DFT results

α-cristobalite SiO2(101) with 4.9 single silanols per nm², band of the bend of OH bonded to Si (mixed with the Si-O stretch of OH bonded to Si; motion of the slab's own bonds; the higher in wavenumber of 2 such; one mode per cell) at the reacting site before the step O-MoCl4* + H2O → O-MoCl3(OH)* + HCl (earlier: MoCl5 binds at O-H and loses Cl as HCl), 1.6 nm² cell
functional: DFT-PBEsol
remark: not checked against measurements
infrared intensity (per cell, field normal to the surface): 15 km/mol